Calculated properties

Crystal & Space group & System & Method & Remark & Result \\
\hline
rutile SnO$_{2}$(110) hydroxylated to 4.7 terminal OH and 4.7 bridging OH per nm² & - & C atom (in C2H5O; bonded to 3 H and C) of the adsorbed product of the step OH* + EtOH → OEt* + H2O, coverage 0.78 per nm² & PBEsol ΔSCF on r2SCAN+rVV10 geometries & not checked against measurements; the product may have lower forms & core-level C 1s binding-energy shift (relative to C bonded to 3 H and C in gaseous EtOH) -1.05 eV \\
zinc-blende CdTe & F-43m & vacancy of Cd, net spin 1 μB at charge -1 and 0 μB at charge -2 & DD-r2SCAN & one charge is never the lowest (negative U) & transition level above valence band (-1/-2) 0.55 eV; transition level below conduction band (-1/-2) 1.25 eV \\
In-Ga-Zn oxide (amorphous, 5:1:6 metal atomic ratio) & - & O atom (neighbours Zn at 1.91 Å (which has 5 O), Zn at 1.93 Å (5 O), Zn at 1.95 Å (5 O), Ga at 2.08 Å (5 O); 3.65 Å from the defect) at an O vacancy holding one H (charge +1; as H on metal; the missing O was bonded to 2 In and 2 Zn; nearest metals Zn at 2.0 Å, In at 2.1 Å, In at 2.1 Å, Ga at 3.7 Å and Ga at 3.7 Å) & r²SCAN & such values missed their lab check; a learned potential made the glass; includes a lasting rearrangement of the glass & quadrupole coupling C_Q of ¹⁷O -2.49 MHz; field-gradient asymmetry η 0.48 \\
monoclinic zirconium oxide & - & Co replacing Zr, charge 0, spin 5/2, about C1 symmetry, nucleus: Zr with 7 O at 2.05 to 2.26 Å, 3.8 Å from the atom with the most spin & DD-PBE0 on HSE06 geometries & hardly checked against measurements for such a metal; the isotropic part is numerically unsure by about 3 MHz; the isotropic part lacks core polarization & isotropic ⁹¹Zr hyperfine coupling a -3.88 MHz \\
*BH$_{2}$N(C(CH$_{3}$)(NCH$_{3}$))(CH$_{3}$) → *BHN(C(CH$_{3}$)(NCH$_{3}$))(CH$_{3}$) + *H over Ni(111) & - & - & harmonic transition-state theory on RPBE//rev-vdW-DF2 & a lower, chelated state may have been missed & log10 of the forward rate constant in s⁻¹ (200 °C) 13.0; log10 of the forward rate constant in s⁻¹ (300 °C) 13.1; log10 of the forward rate constant in s⁻¹ (400 °C) 13.1 \\
ZnTe & F-43m & Er on Zn's site & r2SCAN+rVV10 with HSE06 band edges & the carriers may be the host's own; spin-orbit coupling matters here, and is left out; this method missed its lab check; 4f levels left out & transition level above valence band (+1/-1) 2.00 eV; transition level below conduction band (+1/-1) 0.32 eV \\
interstitial O near the interface of HfO2 on GaN(0001) & - & 3.3 Å into the GaN from interface 1, the Ga face, (0001), of GaN against HfO2, bonded to 4 Ga at charge +2, bonded to 2 Ga + 1 N at charge 0 & HISS & one site in one model; shallow levels aren't counted; includes a wider rearrangement of the stack; the defect moves or rebonds away from this site & stable charge with the Fermi level at the VBM of GaN 2 e; stable charge with the Fermi level at the CBM of GaN 0.00 e \\
an N vacancy near the interface of Si3N4 on the polar faces of GaN & - & 3.7 Å into the amorphous Si3N4 from interface 2, the N face, (000-1), of GaN against Si3N4, at a site bonded to 3 Si & HSE & one site in one model; includes a wider rearrangement of the stack; the carrier is trapped on other atoms nearby; not converged with the cell's size; this method missed its lab check & effective correlation energy U (charge +1) 0.21 eV; effective correlation energy U (charge 0) 0.37 eV \\
GaAs(110) with one OH on each top Ga and one H on each top As & - & recoil ejection of H from the surface, kick along the outward normal to the H atom, which has 1 H-O bond to the surface and is outermost, 1.35 nm² cell at 0 K, one trajectory after a recoil of 6.189 eV & r2SCAN molecular dynamics & - & rise of the H (at 1.63 fs) 0.53 Å; rise of the H (at 3.69 fs) 1.03 Å; rise of the H (at 7.06 fs) 1.52 Å; rise of the H (at 12.51 fs) 2.01 Å; rise of the H (at 19.84 fs) 2.51 Å \\
In-Ga-Zn oxide (amorphous, 1:2:1 metal atomic ratio) & - & Ga atom (bonded to 4 O; to 5 O without the defect; 2.13 Å from the defect) at an O vacancy (charge +2; the missing O was bonded to 2 In, 1 Ga and 1 Zn; nearest metals Ga at 2.1 Å, In at 2.3 Å, Zn at 2.6 Å, In at 3.1 Å and Zn at 3.3 Å) & LAK on r2SCAN geometries & such values missed their lab check; a learned potential made the glass & quadrupole coupling C_Q of ⁷¹Ga -18.4 MHz \\
a-Ga-Zn-O (cation ratio Ga:Zn = 1:2) & - & Zn atom (bonded to 4 O; 2.98 Å from the defect) at interstitial H (charge -1; as H on metal; nearest metals Ga at 1.6 Å, Ga at 2.4 Å, Zn at 3.0 Å, Zn at 3.2 Å and Zn at 3.3 Å) & HSE06 on r2SCAN geometries & such values missed their lab check; a learned potential made the glass; usually not the lowest form at this charge; includes a lasting rearrangement of the glass & quadrupole coupling C_Q of ⁶⁷Zn 16.2 MHz \\
OH-terminated m-HfO$_{2}$(001) (7.6 bridging OH nm⁻²) & - & C atom (bonded to 3 H and N; one of 6 alike) of intact adsorbed HfCp(NMe2)3, coverage 0.95 per nm² & r2SCAN ΔSCF on r2SCAN+rVV10 geometries & not checked against measurements; partly dissociated, with a bond stretched by over 18%; at best metastable, as a reacted form is lower & core-level C 1s binding-energy shift (relative to C bonded to 3 H and N in gaseous HfCp(NMe2)3) -0.55 eV; initial-state part of the C 1s shift (relative to C bonded to 3 H and N in gaseous HfCp(NMe2)3) 0.35 eV; final-state (screening) part of the C 1s shift (relative to C bonded to 3 H and N in gaseous HfCp(NMe2)3) -0.90 eV \\
bare Ir(111) surface & - & reaction Mo(CO)6 → Mo(CO)5* + CO* (dissociative adsorption), 1.02 nm² cell & r2SCAN+rVV10 & not checked against measurements; other bonds change too & reaction energy (from the separated reactants to the product) -4.42 eV \\
4H-SiC(0001), with one OH on each top Si atom & - & band of the O-H stretch of hydrogen-bonded OH bonded to Si (the 3rd highest in wavenumber of 3 such; one mode per cell) at the reacting site after the step O-H* + HfCl4 → O-HfCl3* + HCl, 1.0 nm² cell & rev-vdW-DF2 & not checked against measurements; an idealized termination; the product may have lower forms & infrared intensity (per cell, field normal to the surface) 200 km/mol \\
the reaction CH3CH2I* → CH2CH2I* + H* on Rh(111) precovered with 6.0 Cl per nm² & - & 1.01 nm² cell & harmonic transition-state theory on rev-vdW-DF2 & this method missed its lab check on clean surfaces' barriers & log10 of the forward rate constant in s⁻¹ (200 °C) 1.1; log10 of the forward rate constant in s⁻¹ (300 °C) 3.0; log10 of the forward rate constant in s⁻¹ (400 °C) 4.3; log10 of the backward rate constant in s⁻¹ (300 °C, per site at unit coverages) 8.8 \\
one H2 molecule on free-standing monolayer 1H-MoS2 with a vacancy of one Mo and three of its S neighbours (cut from the upper face) & - & - & HSE06-D3(BJ) on r2SCAN+rVV10 geometries & r2SCAN+rVV10 missed its lab check on the few such cases measured; the defect has reconstructed, with an atom moved to another site & adsorption energy (in its physisorption well on the upper side, negative if bound) -0.112 eV \\
a C vacancy near the interface of SiO2 on 4H-SiC(1-100) & - & 3.8 Å into the 4H-SiC from interface 2, at a site bonded to 4 Si & HSE & one site in one model; shallow levels aren't counted & stable charge with the Fermi level at the VBM of 4H-SiC 2 e; stable charge with the Fermi level at the CBM of 4H-SiC -2 e \\
amorphous In-Zn oxide (In:Zn = 1:2) & - & O atom (bonded to 2 In and 2 Zn; 3.68 Å from the defect) at interstitial H (charge +1; as a hydroxyl; nearest metals Zn at 2.5 Å, Zn at 2.5 Å, Zn at 2.7 Å, Zn at 2.7 Å and In at 2.8 Å) & r²SCAN & not checked against measurements; a learned potential made the glass; without the cell's charged background, about 0.2 eV higher per unit of positive charge; with the core hole its sign may differ & initial-state O 1s binding-energy shift (relative to its element's mean in the defect-free film) -0.11 eV; initial-state O 1s binding-energy shift (relative to the same atom without the defect) -0.26 eV \\
a-Al$_{2}$O$_{3}$ on a-In$_{3}$GaZn$_{2}$O$_{8}$ & - & O atom (bonded to 1 Zn at 1.95 Å and 2 In at 2.07 Å; 5.7 Å from the defect's centre; 6.8 Å into the amorphous In3GaZn2O8 from the interface) at an O vacancy (charge 0; 6.8 Å into the amorphous In3GaZn2O8 from the interface) in a stack & r2SCAN ΔSCF on HSE06 geometries & atoms' shifts narrowly missed their lab check; one small model of the interface; includes a wider rearrangement of the stack; atoms move off their sites & core-level O 1s binding-energy shift (relative to the mean line inside the amorphous In3GaZn2O8 without the defect) -1.25 eV \\
amorphous In-Ga-Zn oxide (In:Ga:Zn = 5:1:3) & - & Zn atom (bonded to 4 O; 1.76 Å from the defect) at an O vacancy (charge +2; the missing O was bonded to 2 In and 2 Zn; nearest metals Zn at 1.8 Å, Zn at 2.0 Å, In at 2.4 Å, In at 2.4 Å and Ga at 3.1 Å) & LAK on r2SCAN geometries & such values missed their lab check; a learned potential made the glass; includes a lasting rearrangement of the glass & quadrupole coupling C_Q of ⁶⁷Zn -22.9 MHz \\
gaseous S(OiPr)2⁻ & - & doublet, anion of: diisopropoxosulfur & ωB97X-D3(BJ) & - & Hirshfeld charge on the S atom -0.14 e; Hirshfeld charge on each isopropoxo ligand -0.43 e; Hirshfeld spin population on the S atom 0.63; Hirshfeld spin population on each isopropoxo ligand 0.18 \\
In-Ga-Zn oxide (amorphous, 1:1:2 metal atomic ratio) & - & O atom (of a hydroxyl; neighbours Ga at 1.85 Å (which has 4 O), Zn at 2.20 Å (4 O), In at 2.22 Å (5 O); H at 1.015 Å; 1.01 Å from the defect) at interstitial H (charge +1; as a hydroxyl; nearest metals Ga at 2.5 Å, In at 2.7 Å, Zn at 2.7 Å, Zn at 2.7 Å and Zn at 2.9 Å) & r2SCAN with half a core hole & such values missed their lab check; a learned potential made the glass & shift of the onset of the O K-edge absorption (relative to the same atom without the defect) 1.92 eV; shift of the centroid of the O K-edge absorption (relative to the same atom without the defect) 1.74 eV \\
one adsorbed palladium atom at a step with a triangular microfacet (B type) on the (0001) surface of zinc & - & - & r2SCAN+rVV10 & the adatom is metastable, as it's lower once it enters or rearranges the surface & distance to the nearest Zn atom (at the step's foot) 2.46 Å; Bader charge (at the step's foot) -0.51 e; magnitude of its Hirshfeld spin moment (at the step's foot) 0.00 μB \\
P diffusion along the Σ13 (31-40)[0001] symmetric tilt grain boundary in hcp Ru & - & - & RPBE & the same calculation in r2SCAN missed its lab check & migration barrier of the pair of substitutional P and a vacancy on Ru sites (along [0001]) 1.42 eV; migration barrier of the pair of substitutional P and a vacancy on Ru sites (along [5-720]) 2.34 eV; migration barrier of the P interstitial or interstitialcy (along [0001]) 1.44 eV; migration barrier of the P interstitial or interstitialcy (along [5-720]) 1.83 eV \\
orthorhombic ZrSi$_{2}$ (zirconium disilicide) & Cmcm & Zn replacing Si, the lowest of the inequivalent sites & optB86b-vdW on r2SCAN geometries & not checked against measurements & solution energy (against bulk Zn and bulk Si) 0.16 eV \\
OH adsorbed on the clean GaSb(110) surface & - & coverage 0.63 per nm², intact & r2SCAN+rVV10 & - & deformation energy of the surface 0.94 eV; deformation energy of the adsorbate 0.00 eV; interaction energy of the deformed adsorbate and surface -3.77 eV; nonlocal dispersion term of the adsorption energy -0.08 eV; zero-point energy change on adsorption 0.12 eV; highest harmonic wavenumber of the adsorbate 3780 cm-1 \\
aqueous Y-O scission with H$_{3}$PO$_{4}$ as the etching species (Y(OH)F(H$_{2}$O)-OY(OH)$_{2}$(H$_{2}$O) cluster for Y$_{2}$O$_{3}$) & - & 3 further explicit waters, etchant at 1 mol/L, a path on which the metal first binds the new group & r2SCAN-D4/SMD//B3LYP-D4 & this method missed its lab check; the vibrations don't confirm a saddle; the metal has fewer neighbors than in many solids, so may react far more easily than its film; the metal may hold too few waters; ωB97M-V's barriers on metals are below measured ones; forms with a further bridge, which can be much lower, were left out & Gibbs energy barrier at 25 °C (largest rise from the reactants or any minimum reached first) 35.6 kJ/mol; log10 of the Eyring rate per bond in s⁻¹ (25 °C, 1 mol/L of etchant) 6.6 \\
rhombohedral lanthanum aluminum oxide & R-3c & N replacing O adjacent to an Al vacancy defect, in its lowest form at each charge & r²SCAN & rough, as the host's stress is far from linear; not checked against measurements & pressure coefficient of the transition level's height above the valence band (+2/+1) -10 meV/GPa; pressure coefficient of the transition level's depth below the conduction band (+2/+1) 4 meV/GPa \\
adsorbate-free Ge(100) with tilted dimers in a p(2×2) arrangement & - & band of the symmetric C-H stretch of CH3 bonded to N (the lower in wavenumber of 2 such; one mode per cell) at the reacting site after the step Hf(NEtMe)4 → Hf(NEtMe)3* + NEtMe*, 1.3 nm² cell & rev-vdW-DF2 & the product may have lower forms & harmonic wavenumber 2851 cm-1 \\
monoclinic Al$_{3}$YN$_{4}$ & Cm & Ag replacing Y, an ordered alloy, with the pure elements as reservoirs & HSE & a hybrid suits this metal reservoir poorly; not checked against measurements & formation energy with Fermi level in mid gap 6.14 eV; most stable charge with Fermi level in mid gap -1 e; formation energy with Fermi level at valence band top (charge +2) 4.54 eV; formation energy with Fermi level at valence band top (charge 0) 6.59 eV; formation energy with Fermi level at valence band top (charge -1) 8.01 eV; formation energy with Fermi level at valence band top (charge -2) 10.12 eV \\
C_i in a supercell of m-HfO$_{2}$(010) between TiN(001) electrode slabs with an added 7.5 O per nm² & - & 0.7 Å from the electrode's outer plane at interface 1, 9.4×10¹³ per cm² & GGA-PBEsol & one site in one model & number of Bader electrons that the electrode gains from the defect 0.69; Bader charge of the C atom 0.84 e \\
anatase titanium(IV) oxide & I4$_{1}$/amd & Al replacing Ti adjacent to Y replacing Ti, charge -1, spin 1/2, about Cs symmetry, nucleus: Y with 6 O at 2.12 to 2.34 Å, part of the defect, 2.34 Å from the atom with the most spin & DD-PBE0 on HSE06 geometries & this charge is never the stable one; the isotropic part lacks core polarization & isotropic ⁸⁹Y hyperfine coupling a 4.76 MHz; axial ⁸⁹Y hyperfine coupling b (A∥ = a + 2b) -0.48 MHz \\